formula	space group	system	functional	remark	result
MgZrBi2	P4/mmm	-	r2SCAN+rVV10	-	reflectance (450 nm) 58 %; reflectance (550 nm) 53 %; reflectance (633 nm) 57 %; reflectance (650 nm) 58 %
CsK2Ag3Bi2	R-3m	-	r2SCAN+rVV10	-	bulk over shear modulus 1.78; longitudinal sound speed 2.50 km/s; transverse sound speed 1.42 km/s; mean sound speed 1.58 km/s; Debye temperature 146 K; minimum lattice thermal conductivity 0.29 W/(m K)
Sr2Pd3Bi4	I4/mmm	-	r2SCAN+rVV10	-	energy of formation -0.66 eV/atom
Ce3Pr2NdN6	C2/m	-	r2SCAN	-	mean Bader basin volume (Ce) 17.8 Å³; mean Bader basin volume (Pr) 18.8 Å³; mean Bader basin volume (Nd) 18.1 Å³; mean Bader basin volume (N) 15.4 Å³
PbHgBr2	R-3m	-	r2SCAN+rVV10	-	electrons per atom (filled shells, Pb 6s) 2.0; band centre from the valence band top (filled shells, Pb 6s) -7.32 eV; electrons per atom (filled shells, Pb 6p) 1.4; electrons per atom (filled shells, Hg 5d) 10; band centre from the valence band top (filled shells, Hg 5d) -4.20 eV; electrons per atom (filled shells, Br 4p) 5.4
PdAsSe4	P2/m	-	r2SCAN+rVV10	-	permittivity at 633 nm (ε1) 13; permittivity at 633 nm (ε2) 18
AgCu2GaTe4	I-42m	-	r2SCAN+rVV10	-	nearest neighbours (Cu–Te) 2.54 Å; nearest neighbours (Ga–Te) 2.62 Å; nearest neighbours (Ag–Te) 2.72 Å
CaY2Bi2	P4/mbm	-	r2SCAN+rVV10	-	volume 30.1 Å³/atom
C26H26Br2CuN6O2S2	P-1	-	HSE06	-	theoretical least direct gap 2.61 eV
D019 YAl3	-	-	r2SCAN	-	bulk modulus 74 GPa
NiIrZn2	Fm-3m	-	r2SCAN	-	states at Fermi level with spin-orbit coupling 0.38 per eV per atom; cohesive energy with spin-orbit coupling 3.71 eV/atom
Na2AgUCl8	P2/m	-	r2SCAN+U	-	theoretical least direct gap 0.71 eV; theoretical band gap with spin-orbit coupling 0.52 eV
Fr2Tl2Pb	C2/c	-	r2SCAN	-	states at the Fermi level 0.25 per eV per atom
Nb2Ru3Ir3	Pmmm	-	r2SCAN	-	reflectance (450 nm) 68 %; reflectance (550 nm) 60 %; reflectance (633 nm) 59 %; reflectance (650 nm) 59 %
Ba3In4Sn4	Immm	-	r2SCAN	elastically unstable	density 6.18 g/cm³
MnICl	P21/m	-	r2SCAN+U+rVV10	-	energy above hull 22 meV/atom; density 4.07 g/cm³; formation energy with spin-orbit coupling -1.210 eV/atom
Ba2Pt3Zn	Pmm2	-	r2SCAN	-	resistivity times mean free path along worst axis 50.8 ×10⁻¹⁶ Ω m²
Ag3ClF3	P-1	-	r2SCAN shifted to the HSE06 gap	-	refractive index at long wavelengths 2.85; electronic permittivity 8.14; birefringence at long wavelengths 1.618; birefringence at 589 nm 0.279; onset of direct absorption at 1 per μm 1.24 eV; theoretical onset above band gap 0.09 eV
CsSbBrF3	P-1	-	r2SCAN	-	elastic constant (C11) 21.3 GPa; elastic constant (C12) 9.9 GPa; elastic constant (C13) 11.3 GPa; elastic constant (C22) 23.5 GPa; elastic constant (C23) 11.6 GPa; elastic constant (C33) 31.7 GPa
Ba3SrCa2W2O12	P1	-	r2SCAN	-	hole mass (at 19° from [1−10]) 3.9 m_e; hole mass (at 20° from [11−1]) 4.2 m_e; hole mass (at 5° from [011]) 5.9 m_e
IrCu2Zn	P4/mmm	-	r2SCAN	-	nearest neighbours (Cu–Cu) 2.59 Å; nearest neighbours (Ir–Zn) 2.59 Å
NaH5P2O6	Cc	-	r2SCAN shifted to the HSE06 gap	-	onset of direct absorption at 1 per μm 8.12 eV; theoretical onset above band gap 0.03 eV; onset of direct absorption at 10 per μm 8.76 eV; direct absorption at 589 nm 0.00 per μm; efficiency of an ideal solar cell 0.5 μm thick by direct absorption 0.0 %
La2Ni2In	P4/mbm	-	r2SCAN	-	field gradient Vzz (La) -3.41 ×10²¹ V/m²; field gradient's asymmetry (La) 0.74; quadrupole coupling size (La) 17.0 MHz; highest NQR line (La) 3.43 MHz; field gradient Vzz (Ni) 6.07 ×10²¹ V/m²; field gradient's asymmetry (Ni) 0.05
Ag2SbO4	P4122	121Sb Mössbauer spectrum	r2SCAN	-	isomer shift against InSb (Sb) 7.12 mm/s; quadrupole coupling (Sb) 2.07 mm/s; field gradient Vzz (Sb) -4.71 ×10²¹ V/m²; field gradient's asymmetry (Sb) 0.76